{"formula": "cubic Ta6GaAl", "sg": "Pm-3, #200", "xc": "GGA-PBEsol", "ρ [g cm⁻³]": 14.45, "average nearest-neighbor distance ⟨dNN⟩ [Å]": 2.640, "lattice parameter a [Å]": 5.141, "average nearest-neighbor distance at the 14-coordinate Ta site [Å]": 2.987}
{"formula": "trigonal Ta3V3C2N", "sg": "P3, #143", "xc": "r²SCAN", "ρ [g cm⁻³]": 11.08, "average nearest-neighbor distance ⟨dNN⟩ [Å]": 2.065, "lattice parameter a [Å]": 5.188, "c-axis lattice parameter [Å]": 4.716, "average nearest-neighbor distance at the 3-coordinate V site [Å]": 2.028}